Simulation summary

crystal; space group; method; remark; result
RuNi8; I4/mmm, #139; GGA-PBEsol; -; formation energy 0.1 eV per atom
InAl3P2As2; Cmm2, #35; r²SCAN; -; formation energy -0.6 eV per atom
CSi4; Imma, #74; GGA-PBEsol; without LO-TO splitting; highest zone-center phonon frequency 774 cm⁻¹
CaCdCu4O6; Pmm2, #25; OFR2; -; calculated band gap 0.0 eV